At the DFT (PBEsol) level, Pt2GeSi (space group No. 31) shows a mean atomic volume of 15.5 A^3/atom.

According to SevenNet-0 (machine-learned potential), V6PbGe (space group P-6m2) has a mean atomic volume of 15.0 A^3/atom.